{"formula": "bare Al(100) slab", "case": "recoil ejection of Al from the surface, out-of-plane outward kick to Al, recoil energy 12.36 eV, surface bonds 12 Al-Al, 2.03 Å below the highest atom, 1.27 nm² cell, T 0 K, one MD run", "xc": "r2SCAN molecular dynamics", "out-of-plane kinetic energy of the aluminum atom at 118.74 fs [eV]": 1.63, "out-of-plane kinetic energy of the aluminum atom at 135.32 fs [eV]": 1.29}